Formula & Symmetry & System & Theory & Remark & Result & measured \\
\hline
orthorhombic PdNi & Cmcm & NSP calculation & DFT (PBEsol) & - & calculated band gap Eg 0.00 eV & - \\
hexagonal SnMg2F6 & P-62m & - & SCAN & - & hole conductivity effective mass (directional harmonic mean) 2.999 m_e & - \\
tetragonal Mg2ZnGe2O7 & P-42_1m & - & MACE-MPA-0 (machine-learned potential) & - & wavenumber of the lowest-lying optical phonon at the Brillouin zone centre (negative if imaginary) -147.9 cm⁻¹ & - \\
ZnAl2Se4 & R-3m & - & MS1 & - & calculated band gap Eg 1.40 eV & ZnAl2Se4 (I-4): band gap 3.5 eV (single crystal, 298 K) \\
Sr4Ru2CoNiSi4 & P1 & - & r2SCAN meta-GGA & - & volume per atom 24.2 Å3/atom & - \\
cubic MgBe3Se4 & P-43m & - & B1WC & - & calculated minimum direct band gap 3.566 eV & - \\
trigonal ScInSi2 & P-3m1 & - & AM05 & - & density of states within about 0.2 eV of the Fermi energy 0.344 states/eV per atom & - \\
trigonal TiMn2Se6 & P-3m1 & - & rev-vdW-DF2 & - & volume per atom 20.4 Å3/atom & - \\
monoclinic HfTi2PdNi3P4 & Pm & under biaxial strain of +2% in the (001) plane & r2SCAN meta-GGA & - & unit-cell edge length a 6.276 Å; cell length b 3.695 Å; c 6.884 Å; crystal density 7.079 g/cm3; average nearest-neighbor distance 2.352 Å; distance from Pd to its farthest first-shell neighbor 3.041 Å & - \\
CuCr2S4 & I41/amd & +1% biaxial strain in the (001) plane & optB88-vdW & - & density of states within about 0.4 eV of the Fermi energy 0.416 states/eV per atom; spin polarization around the Fermi energy 79.62 %; maximum local spin moment 2.749 Bohr magnetons & - \\
orthorhombic AuTaS3 & Cmcm & at a pressure of 8 GPa & r2SCAN meta-GGA & - & unit-cell edge length a 3.304 Å; cell length b 13.89 Å; c 7.561 Å; crystal density 9.075 g/cm3; average nearest-neighbor distance 2.421 Å; shortest S nearest-neighbour distance 2.320 Å & - \\
monoclinic Hf2S2SeTe & Pm & Pm ordering, 60% unlike pairs & r2SCAN+rVV10 & doubtful: a label or description may not fit the structure that was computed & calculated band gap Eg 0.25 eV & - \\